First-principles data

Task: estimate the GLLB-SC result for Ga4NAs2Sb in I-42m (at 0.5 GPa).
Answer: calculated VBM–CBM gap 0.68 eV

Experiment gives Ti2Co (Fd-3m) at ambient pressure a band gap of 0 eV (a metal, no gap).
Task: estimate the r2SCAN meta-GGA result for Ti2Co in I4/mmm (at 4 GPa).
Answer: calculated VBM–CBM gap 0.00 eV

Q: What does HSE12s give for Al3PSb2 in I-4m2 (at 6 GPa)?
A: The calculated VBM–CBM gap is 1.39 eV.

Q: What does WC give for NbVN2 in Imm2 (+1.2% uniaxial strain along [001])?
A: The calculated VBM–CBM gap is 0.00 eV.